With PBE, we obtain for Co3S4 [Fd-3m] (under biaxial strain of +2% in the (001) plane, other dimensions fixed) a DOS near E_F (about ±0.4 eV) of 0.718 states/eV per atom, a strain energy per atom of 9.755 meV atom⁻¹ and an average in-plane stress (tensile positive) of 5.434 GPa.